{"formula": "WMo2S6", "sg": "Cm, no. 8", "xc": "PET-MAD-S 1.6+D3(BJ) (machine-learned potential)", "mean atomic volume [Å³/atom]": 18}
{"formula": "Ga2InP2As", "sg": "Imm2, no. 44", "xc": "PBEsol+D3(BJ)", "conduction-band effective mass [m_0]": 0.06}
{"formula": "stannite Cu2CdSnS4", "sg": "I-42m, no. 121", "xc": "PBEsol+D3", "mean atomic volume [Å³/atom]": 21}
{"formula": "RuGe", "sg": "F-43m, no. 216", "xc": "DFT-PBE", "mean atomic volume [Å³/atom]": 21}